Simulation summary

Compound & Space group & Case & Functional & Remark & Result \\
\hline
Ca2MnRh3 & R-3m & neutral Mn vacancy, 36-atom cell & HISS & - & D(E) averaged from about 0.4 eV below to about 0.4 eV above E_F 0.295 states/eV per atom; spin polarization P close to the Fermi level 9.88 %; total magnetic moment per cell 3.474 μ_B; largest single-site spin moment (m_max) 4.205 μ_B \\
cubic intermetallic BaBi3 & Pm-3m & Si_Bi, 1 in 24 & rev-vdW-DF2 & doubtful & D(E) averaged from about 0.4 eV below to about 0.4 eV above E_F 0.559 states/eV per atom \\
γ′-Ni3Al & - & Cu_Al, 1 in 8 & r2SCAN & - & D(E) averaged from about 0.4 eV below to about 0.4 eV above E_F 0.693 states/eV per atom; spin polarization P close to the Fermi level -52.69 %; total magnetic moment per cell 8.499 μ_B; largest single-site spin moment (m_max) 0.421 μ_B \\
Y3NpSb4 & Pm-3m & - & r2SCAN & - & D(E) averaged from about 0.4 eV below to about 0.4 eV above E_F 0.544 states/eV per atom; spin polarization P close to the Fermi level 77.60 %; largest single-site spin moment (m_max) 3.659 μ_B; mixing enthalpy with respect to Fm-3m NpSb and Fm-3m YSb 4.055 meV per atom \\
triclinic indium aluminum arsenide In5AlAs6 & P-1 & Vac_In^{×} (site 3 of 3), 36-atom cell & rev-vdW-DF2 & - & D(E) averaged from about 0.4 eV below to about 0.4 eV above E_F 0.454 states/eV per atom \\
tetragonal intermetallic Mg12RhIn3 & P4/mmm & H_i^{×}, 32-atom cell & HSE06 & - & D(E) averaged from about 0.4 eV below to about 0.4 eV above E_F 0.358 states/eV per atom \\
orthorhombic intermetallic Sr3MgPd3 & Cmcm & - & HSE06 & - & D(E) averaged from about 0.4 eV below to about 0.4 eV above E_F 0.364 states/eV per atom \\
tetragonal intermetallic Sc6ZnIn & P4/mmm & Hg_Zn, 1 in 4 & r²SCAN+SOC & - & D(E) averaged from about 0.4 eV below to about 0.4 eV above E_F 1.337 states/eV per atom \\